RPBE ΔSCF on r²SCAN+rVV10 geometries run on pristine Ru(0001), surface Ru atom (bonded to 9 Ru, and to O and C of the adsorbate; level with the adsorbate-free surface's top heavy atom) beside reacted W(CO)6 (split into C5O5W (on Ru) and CO (on Ru)), coverage 0.99 × 10¹⁴ cm⁻² (remark: its lab check passed, but had no case like this; other products may be lower) finished: BE(Ru 3d5/2) relative to the Fermi edge with single-line experimental calibration = 279.87 eV, Ru 3d5/2 core-level shift with respect to the substrate line = -0.13 eV